DFT results

With r2SCAN+U, we obtain for GdY3V4O16 in C222, No. 21 a Li insertion capacity of 118 mAh/g.